Simulation summary

Calculations on C₁₅H₁₃F in Cc with r2SCAN+rVV10 yield a volume of 9.1 Å³ per atom.

With r2SCAN, we obtain for YPt3P in I4mm a volume of 17.3 Å³ per atom.

Calculations on K3NaPu2O9 in P-3m1 with r2SCAN yield a volume of 15.3 Å³ per atom.

With r2SCAN, we obtain for CeIrSi₃ in I4mm a volume of 17.6 Å³ per atom.

Calculations on Cs₂UNpS₄ in P2/m with r2SCAN+rVV10 yield a volume of 30.1 Å³ per atom.

Calculations on Rb₂PbZnO₄ in I4̄ with r2SCAN yield a volume of 18.4 Å³ per atom.

Calculations on Y2Zn16In in R3m with r2SCAN yield a volume of 15.9 Å³ per atom.

Calculations on Pd₆Au₃Ga in P2₁/m with r2SCAN yield a volume of 15.6 Å³ per atom.